DFT results

We ran SevenNet-0 (machine-learned potential) on Cu4ZnCdAl2Te8 (Amm2, No. 38) (+1% biaxial strain in the (001) plane) and found that its E_strained − E_unstrained is 0.582 meV/atom and its average of the two in-plane principal stresses (tension taken as positive) is 0.329 GPa.
When Ti2CoPt2CuAl2 (P-4m2) (+1.5% shear strain between [001] and [100]) is calculated with PET-OMat-S (machine-learned potential) (remark: not the ground state), the E_strained − E_unstrained is 0.814 meV/atom and the shearing stress is 1.228 GPa.